DFT results

With r2SCAN+rVV10, we obtain for Bi$_4$GeS$_7$ (#8) a Bi 6s PDOS per atom integrated over occupied states of 2.0, an occupied Bi 6s band center relative to the valence band maximum of -10.44 eV, a Bi 6p PDOS per atom integrated over occupied states of 2.2, a Ge 4s PDOS per atom integrated over occupied states of 1.9, an occupied Ge 4s band center relative to the valence band maximum of -6.31 eV and a Ge 4p PDOS per atom integrated over occupied states of 1.8.

Calculations on Y$_2$Ni$_5$Cu$_5$ (#47) with r2SCAN yield an Y 4d PDOS per atom integrated over occupied states of 2.2, a centroid of the occupied Y 4d PDOS (E$_F$ = 0) of -2.80 eV, a Ni 3d PDOS per atom integrated over occupied states of 8.9, a centroid of the occupied Ni 3d PDOS (E$_F$ = 0) of -1.56 eV, a Cu 3d PDOS per atom integrated over occupied states of 9.7 and a centroid of the occupied Cu 3d PDOS (E$_F$ = 0) of -3.21 eV.

Calculations on ZrO2 (Pbca) with r2SCAN yield a Zr 4d PDOS per atom integrated over occupied states of 1.7, an occupied Zr 4d band center relative to the valence band maximum of -2.93 eV, an O 2p PDOS per atom integrated over occupied states of 4.9 and an occupied O 2p band center relative to the valence band maximum of -1.92 eV.

With r2SCAN+rVV10, we obtain for La$_2$SnSe (#141) a Sn 5p PDOS per atom integrated over occupied states of 2.9, a centroid of the occupied Sn 5p PDOS (E$_F$ = 0) of -1.08 eV, a Se 4p PDOS per atom integrated over occupied states of 4.6 and a centroid of the occupied Se 4p PDOS (E$_F$ = 0) of -3.59 eV.

Calculations on Cu$_2$MgF$_8$ (#14) with r2SCAN yield a Cu 3d PDOS per atom integrated over occupied states of 8.8, an occupied Cu 3d band center relative to the valence band maximum of -2.41 eV, a F 2p PDOS per atom integrated over occupied states of 5.6 and an occupied F 2p band center relative to the valence band maximum of -2.53 eV.

With r2SCAN+rVV10, we obtain for C$_{14}$H$_{16}$Cl$_2$GaNP$_2$S$_2$ (#2) a S 3p PDOS per atom integrated over occupied states of 4.5, an occupied S 3p band center relative to the valence band maximum of -1.58 eV, a Cl 3p PDOS per atom integrated over occupied states of 5.4 and an occupied Cl 3p band center relative to the valence band maximum of -1.82 eV.

Calculations on Pd$_2$PtB (#59) with r2SCAN yield a Pd 4d PDOS per atom integrated over occupied states of 9.2, a centroid of the occupied Pd 4d PDOS (E$_F$ = 0) of -3.14 eV, a Pt 5d PDOS per atom integrated over occupied states of 8.9, a centroid of the occupied Pt 5d PDOS (E$_F$ = 0) of -3.71 eV, a B 2p PDOS per atom integrated over occupied states of 2.3 and a centroid of the occupied B 2p PDOS (E$_F$ = 0) of -5.28 eV.

Calculations on La$_4$PN$_2$Te$_2$ (#12) with r2SCAN+rVV10 yield a N 2p PDOS per atom integrated over occupied states of 3.8, an occupied N 2p band center relative to the valence band maximum of -1.35 eV, a Te 5s PDOS per atom integrated over occupied states of 1.7, an occupied Te 5s band center relative to the valence band maximum of -10.04 eV, a Te 5p PDOS per atom integrated over occupied states of 4.6 and an occupied Te 5p band center relative to the valence band maximum of -1.64 eV.

Calculations on ordered Hf$_2$NiSb$_{0.5}$As$_{0.5}$ (#6) with r2SCAN yield a Sb 5p PDOS per atom integrated over occupied states of 3.7, a centroid of the occupied Sb 5p PDOS (E$_F$ = 0) of -4.11 eV, an As 4s PDOS per atom integrated over occupied states of 1.5, a centroid of the occupied As 4s PDOS (E$_F$ = 0) of -12.39 eV, an As 4p PDOS per atom integrated over occupied states of 3.8 and a centroid of the occupied As 4p PDOS (E$_F$ = 0) of -4.49 eV.

With r2SCAN+rVV10, we obtain for C$_{14}$H$_{14}$FNO$_2$ (#2) a N 2p PDOS per atom integrated over occupied states of 3.6, an occupied N 2p band center relative to the valence band maximum of -5.99 eV, a F 2p PDOS per atom integrated over occupied states of 5.3 and an occupied F 2p band center relative to the valence band maximum of -5.55 eV.

With r2SCAN, we obtain for Ga$_{10}$Si$_2$O$_{19}$ (#36) a Ga 4s PDOS per atom integrated over occupied states of 0.5, an occupied Ga 4s band center relative to the valence band maximum of -6.17 eV, a Ga 4p PDOS per atom integrated over occupied states of 0.7, an occupied Ga 4p band center relative to the valence band maximum of -3.91 eV, a Si 3p PDOS per atom integrated over occupied states of 0.9 and an occupied Si 3p band center relative to the valence band maximum of -5.00 eV.

Calculations on Fe$_3$Pd$_{12}$Zn (#123) with r2SCAN yield a Fe 3d PDOS per atom integrated over occupied states of 6.3, a centroid of the occupied Fe 3d PDOS (E$_F$ = 0) of -4.02 eV, a Pd 4d PDOS per atom integrated over occupied states of 9.3, a centroid of the occupied Pd 4d PDOS (E$_F$ = 0) of -2.87 eV, a Zn 3d PDOS per atom integrated over occupied states of 10 and a centroid of the occupied Zn 3d PDOS (E$_F$ = 0) of -6.97 eV.

With r2SCAN+rVV10, we obtain for C$_2$H$_{11}$N$_9$O$_8$ (#9) a C 2p PDOS per atom integrated over occupied states of 1.7, an occupied C 2p band center relative to the valence band maximum of -6.17 eV, a H 1s PDOS per atom integrated over occupied states of 0.5, an occupied H 1s band center relative to the valence band maximum of -7.58 eV, an O 2p PDOS per atom integrated over occupied states of 4.5 and an occupied O 2p band center relative to the valence band maximum of -3.10 eV.

With r2SCAN, we obtain for Na$_3$Mn$_2$InSe$_6$ (#12) a Mn 3d PDOS per atom integrated over occupied states of 5.2, a centroid of the occupied Mn 3d PDOS (E$_F$ = 0) of -3.37 eV, an In 5s PDOS per atom integrated over occupied states of 1.0, a centroid of the occupied In 5s PDOS (E$_F$ = 0) of -6.44 eV, an In 5p PDOS per atom integrated over occupied states of 1.6 and a Se 4p PDOS per atom integrated over occupied states of 4.9.

With r2SCAN, we obtain for YbNiGe$_2$ (#71) an Yb 5d PDOS per atom integrated over occupied states of 2.1, a centroid of the occupied Yb 5d PDOS (E$_F$ = 0) of -4.11 eV, an Yb 4f PDOS per atom integrated over occupied states of 13.7, a centroid of the occupied Yb 4f PDOS (E$_F$ = 0) of -0.31 eV, a Ni 3d PDOS per atom integrated over occupied states of 8.9 and a centroid of the occupied Ni 3d PDOS (E$_F$ = 0) of -2.22 eV.

Calculations on C$_8$H$_{12}$Cl$_4$N$_4$Sn (#14) with r2SCAN+rVV10 yield a N 2p PDOS per atom integrated over occupied states of 3.6, an occupied N 2p band center relative to the valence band maximum of -5.80 eV, a H 1s PDOS per atom integrated over occupied states of 0.6, an occupied H 1s band center relative to the valence band maximum of -5.90 eV, a Cl 3p PDOS per atom integrated over occupied states of 5.3 and an occupied Cl 3p band center relative to the valence band maximum of -2.53 eV.